According to r2SCAN+rVV10, the etch step (*Si)SiHF2 + H(g) → *Si• + SiH2F2(g) (H• breaking the last Si-Si back bond) on Si(111), with one H on each top Si atom (1.15 nm² cell) has a difference in zero-point vibrational energy between the separated products and the separated reactants of 0.20 eV.
According to r2SCAN+rVV10, the etch step (*Ge)(*GeF)2GeF + F(g) → (*Ge)(*GeF)GeF2 + *GeF• (F• breaking the Ge-Ge chain bond) on Ge(110) whose top-layer Ge atoms each carry one F (1.36 nm² supercell) has a zero-point contribution to the reaction energy, referenced to the separated reactants and taken to the product of 0.04 eV.
According to r2SCAN+rVV10, the reaction O-Sb(NMe2)2* + O → O-Sb(NMe2)(NMeCH2)* + OH (hydrogen abstraction by a radical; following O-H* + Sb(NMe2)3 → O-Sb(NMe2)2* + HNMe2; the grafted Sb is bonded to one O of the surface) on α-cristobalite SiO2(101) surface with a single-silanol density of 4.9 nm⁻² (1.63 nm² supercell) has a zero-point vibrational contribution to the energy of reaction, from isolated reactants to isolated products of -0.12 eV.